Computed values

According to Stillinger-Weber (force field), Cd<sub>2</sub>Hg<sub>2</sub>Zn<sub>4</sub>SeS<sub>7</sub> [Pm] has a G<sub>VRH</sub> of 32.18 GPa, an isotropic Young's modulus in the Voigt–Reuss–Hill (VRH) scheme of 84.72 GPa, a Γ-point frequency of the computational cell's topmost phonon branch of 446.5 cm^-1, an energy relative to the composition-weighted average of CdHgZn<sub>2</sub>S<sub>4</sub> and CdHgZn<sub>2</sub>Se<sub>4</sub> in their R3m forms of 1.212 meV/atom, a Poisson's ratio (Voigt–Reuss–Hill average) of 0.316 and a longitudinal wave velocity of the polycrystalline aggregate of 4.688 km/s.
According to HSE06, a neutral interstitial oxygen atom (O<sub>i</sub>) in Sr<sub>4</sub>CaAl<sub>9</sub> [R-3m] (28-atom cell, from the pure elements) (remark: doubtful: it includes the strain energy of another functional's geometry) has a defect formation enthalpy ΔH<sub>f</sub> of -4.3 eV.
At the r2SCAN level, an yttrium dopant on a barium site (YBa) in Ba<sub>2</sub>SrMgO [P4/mmm] (1 in 12) shows a lattice parameter a of 5.664 Å, a cell length c of 5.110 Å, a mean dopant-site bond length (CN = 2) of 2.246 Å and a ΔV<sub>atom</sub>/V<sub>atom</sub> of -1.637 %.
At the r2SCAN level, a (001) thin film of MgIn<sub>8</sub> (about 10 Å thick, with Cd for the outermost In) (remark: doubtful) shows a mean density of states in a window of roughly ±0.2 eV centred on E<sub>F</sub> of 0.435 states/eV per atom.